Simulation summary

| crystal | space group | functional | result |
|---|---|---|---|
| orthorhombic LaCuZn | Pmma, #51 | DFT (r2SCAN) | elastic constant (C44) 15.2 GPa; elastic constant (C55) 19.1 GPa; elastic constant (C66) 13.4 GPa |
| orthorhombic BaNiIn2 | Cmcm, #63 | DFT (r2SCAN) | elastic constant (C44) 21.6 GPa; elastic constant (C55) 41.5 GPa; elastic constant (C66) 25.1 GPa |
| tetragonal Ru2NbGe | I4/mmm, #139 | DFT (r2SCAN) | elastic constant (C11) 327 GPa; elastic constant (C12) 234 GPa; elastic constant (C13) 198 GPa; elastic constant (C33) 341 GPa; elastic constant (C44) 82.4 GPa; elastic constant (C66) 159 GPa |
| Zr2Ti | Cmcm | DFT (r2SCAN) | elastic constant (C11) 144 GPa; elastic constant (C12) 64.1 GPa; elastic constant (C13) 83.6 GPa; elastic constant (C22) 166 GPa; elastic constant (C23) 60.0 GPa; elastic constant (C33) 172 GPa |
| monoclinic Y2PdGeSi | C2/m, #12 | DFT (r2SCAN) | elastic constant (C11) 171 GPa; elastic constant (C12) 78.6 GPa; elastic constant (C13) 62.9 GPa; elastic constant (C22) 185 GPa; elastic constant (C23) 55.7 GPa; elastic constant (C33) 178 GPa |
| monoclinic Na5InS4 | P21/m, #11 | DFT (r2SCAN) | elastic constant (C46) -6.0 GPa |
| tetragonal Ca5Ge3 | I4/mcm, #140 | DFT (r2SCAN) | elastic constant (C11) 87.2 GPa; elastic constant (C12) 24.6 GPa; elastic constant (C13) 23.7 GPa; elastic constant (C33) 60.1 GPa; elastic constant (C44) 28.6 GPa; elastic constant (C66) 46.3 GPa |
| YWN3 | P21/m | DFT (r2SCAN) | elastic constant (C44) 88.6 GPa; elastic constant (C55) 19.5 GPa; elastic constant (C66) 42.7 GPa; elastic constant (C15) -0.7 GPa; elastic constant (C25) 30.9 GPa; elastic constant (C35) 13.2 GPa |
| monoclinic Ba6Sn2N | P21/c, #14 | DFT (r2SCAN) | elastic constant (C44) 15.4 GPa; elastic constant (C55) 15.5 GPa; elastic constant (C66) 14.9 GPa; elastic constant (C15) -0.5 GPa; elastic constant (C25) -1.3 GPa; elastic constant (C35) 1.7 GPa |
| monoclinic diindium pentatelluride | C2/m, #12 | r2SCAN+rVV10 | elastic constant (C44) 15.9 GPa; elastic constant (C55) 11.7 GPa; elastic constant (C66) 12.3 GPa; elastic constant (C15) 1.6 GPa; elastic constant (C25) -3.1 GPa; elastic constant (C35) 5.5 GPa |
| La2CoInSn | P4/mmm | DFT (r2SCAN) | elastic constant (C11) 94.5 GPa; elastic constant (C12) 39.3 GPa; elastic constant (C13) 32.0 GPa; elastic constant (C33) 170 GPa; elastic constant (C44) 33.4 GPa; elastic constant (C66) 19.9 GPa |
| monoclinic Ca2PdSn3 | Cm, #8 | DFT (r2SCAN) | elastic constant (C44) 27.0 GPa; elastic constant (C55) 26.9 GPa; elastic constant (C66) 27.5 GPa; elastic constant (C15) 4.4 GPa; elastic constant (C25) 11.3 GPa; elastic constant (C35) 4.3 GPa |